Simulation summary

According to PBE, CGePbSn [P3m1] (remark: doubtful) has a density of states within about 0.4 eV of the Fermi level of 0.339 states/eV per atom. At the SevenNet-0 (machine-learned potential) level, GeNi8Si7 [Pm] (biaxially strained by +1.5% in the (100) plane) shows an energy relative to the unstrained cell of 1.822 meV/atom and a mean in-plane stress, positive in tension of 1.557 GPa.